{"formula": "orthorhombic BaSrMnTe3", "sg": "Pnma", "xc": "r2SCAN+rVV10", "electron mass (along b) [m_e]": 0.42, "electron mass (along a) [m_e]": 0.74, "electron mass (along c) [m_e]": 0.90}
{"formula": "triclinic CoAu2(CN)8·8H2O", "sg": "P-1", "xc": "r2SCAN+rVV10", "electron mass (along [101]) [m_e]": 9.1}
{"formula": "HgFeHF6", "sg": "P1", "xc": "r2SCAN+U", "electron mass (at 17° from [1−10]) [m_e]": 0.76, "electron mass (at 17° from the normal to the ab plane) [m_e]": 0.92, "electron mass (at 16° from [11−1]) [m_e]": 1.0}
{"formula": "MgFeF6", "sg": "P-1", "xc": "r2SCAN+U", "electron mass (along [10−1]) [m_e]": 5.4, "electron mass (at 6° from b) [m_e]": 15}
{"formula": "monoclinic Sb2AsP", "sg": "Cm", "xc": "r2SCAN+rVV10", "electron mass (at 6° from the normal to the bc plane) [m_e]": 0.18, "electron mass (at 6° from c) [m_e]": 0.79, "electron mass (along b) [m_e]": 2.3}
{"formula": "triclinic BaSrSi4O4N4", "sg": "P1", "xc": "r2SCAN", "electron mass (at 5° from c) [m_e]": 0.79, "electron mass (at 12° from the normal to the ac plane) [m_e]": 1.7, "electron mass (at 3° from the normal to the bc plane) [m_e]": 2.3}
{"formula": "tetragonal BeO", "sg": "I4/m", "xc": "r2SCAN", "electron mass (in the ab plane) [m_e]": 0.58, "electron mass (along c) [m_e]": 0.76}
{"formula": "triclinic SrPb2CrF8", "sg": "P-1", "xc": "r2SCAN+U", "electron mass (at 22° from [1−10]) [m_e]": 0.73, "electron mass (at 15° from [101]) [m_e]": 0.80, "electron mass (at 29° from [110]) [m_e]": 1.1}
{"formula": "orthorhombic Sr(VO)2(AsO4)2", "sg": "P212121", "xc": "r2SCAN+U", "electron mass (along a) [m_e]": 1.0}
{"formula": "MnGa2Br4Cl4", "sg": "C2/m", "xc": "r2SCAN+U+rVV10", "electron mass (at 10° from the normal to the bc plane) [m_e]": 0.43, "electron mass (at 10° from c) [m_e]": 0.71, "electron mass (along b) [m_e]": 0.80}
{"formula": "Fr2Ga2SeS3", "sg": "P1", "xc": "r2SCAN+rVV10", "electron mass (at 6° from the normal to the bc plane) [m_e]": 0.30, "electron mass (at 7° from [011]) [m_e]": 0.41, "electron mass (at 5° from [01−1]) [m_e]": 0.67}
{"formula": "trigonal AgNiAuF6", "sg": "P-31c", "xc": "r2SCAN+U", "electron mass (in the ab plane) [m_e]": 8.6}
{"formula": "monoclinic KLiZrSe3", "sg": "P21/m", "xc": "r2SCAN+rVV10", "electron mass (along b) [m_e]": 0.34, "electron mass (along a) [m_e]": 2.1}
{"formula": "orthorhombic Ba2MnInS5", "sg": "Cmc21", "xc": "r2SCAN+rVV10", "electron mass (along c) [m_e]": 1.5, "electron mass (along a) [m_e]": 2.5, "electron mass (along b) [m_e]": 5.4}
{"formula": "monoclinic C4H8F4O2Te", "sg": "C2/c", "xc": "r2SCAN+rVV10", "electron mass (at 21° from the normal to the ab plane) [m_e]": 14, "electron mass (along [10−1]) [m_e]": 17, "electron mass (along b) [m_e]": 50}
{"formula": "trigonal FrCu3S2", "sg": "P-3m1", "xc": "r2SCAN+rVV10", "electron mass (in the ab plane) [m_e]": 0.39, "electron mass (along c) [m_e]": 0.64}
{"formula": "rhombohedral ThUO4", "sg": "R-3m", "xc": "r2SCAN+U", "electron mass (in the ab plane) [m_e]": 3.3}
{"formula": "monoclinic ZnSbF5", "sg": "C2/c", "xc": "r2SCAN", "electron mass (along c) [m_e]": 2.2, "electron mass (along b) [m_e]": 8.3, "electron mass (normal to the bc plane) [m_e]": 48}
{"formula": "monoclinic Ag2FeSbO6", "sg": "P21/c", "xc": "r2SCAN+U", "electron mass (along b) [m_e]": 2.4, "electron mass (at 5° from c) [m_e]": 8.2}
{"formula": "GdPoCl", "sg": "P4/nmm", "xc": "r2SCAN+rVV10", "electron mass (in the ab plane) [m_e]": 0.43, "electron mass (along c) [m_e]": 1.2}
{"formula": "rhombohedral Na4YNp3Se8", "sg": "R-3m", "xc": "r2SCAN+rVV10", "electron mass (in the ab plane) [m_e]": 0.42, "electron mass (along c) [m_e]": 0.70}
{"formula": "rhombohedral Nb3P6TeO24", "sg": "R3", "xc": "r2SCAN", "electron mass (in the ab plane) [m_e]": 5.2, "electron mass (along c) [m_e]": 6.8}
{"formula": "trigonal NaPtNpO6", "sg": "P-31c", "xc": "r2SCAN", "electron mass (in the ab plane) [m_e]": 33}
{"formula": "orthorhombic Ba4BiAsO", "sg": "Cmcm", "xc": "r2SCAN+rVV10", "electron mass (along a) [m_e]": 0.20, "electron mass (along c) [m_e]": 0.20, "electron mass (along b) [m_e]": 0.89}
{"formula": "α-MoCl3", "sg": "C2/m", "xc": "r2SCAN+U+rVV10", "electron mass (at 8° from [101]) [m_e]": 4.3, "electron mass (along b) [m_e]": 8.1, "electron mass (at 8° from [10−1]) [m_e]": 20}
{"formula": "monoclinic GaZrF5", "sg": "P21/c", "xc": "r2SCAN", "electron mass (along c) [m_e]": 2.0, "electron mass (along b) [m_e]": 3.0, "electron mass (normal to the bc plane) [m_e]": 16}
{"formula": "K2WBr4F2", "sg": "C2/m", "xc": "r2SCAN+U+rVV10", "electron mass (at 4° from a) [m_e]": 21, "electron mass (along b) [m_e]": 46}
{"formula": "BaCuP", "sg": "I41md", "xc": "r2SCAN", "electron mass (in the ab plane) [m_e]": 0.19, "electron mass (along c) [m_e]": 0.22}
{"formula": "K2SrI2Cl2", "sg": "I4/mmm", "xc": "r2SCAN+rVV10", "electron mass (in the ab plane) [m_e]": 0.38, "electron mass (along c) [m_e]": 0.41}
{"formula": "monoclinic Rb3TlS3", "sg": "C2/m", "xc": "r2SCAN+rVV10", "electron mass (at 22° from the normal to the ab plane) [m_e]": 0.32, "electron mass (along b) [m_e]": 0.38, "electron mass (at 14° from [10−1]) [m_e]": 0.62}
{"formula": "monoclinic Fe3Ge2O8", "sg": "P21/c", "xc": "r2SCAN+U", "electron mass (at 2° from c) [m_e]": 15, "electron mass (along b) [m_e]": 18, "electron mass (at 2° from the normal to the bc plane) [m_e]": 49}
{"formula": "hexagonal KCr3Se3", "sg": "P63/m", "xc": "r2SCAN", "electron mass (in the ab plane) [m_e]": 6.2, "electron mass (along c) [m_e]": 0.42}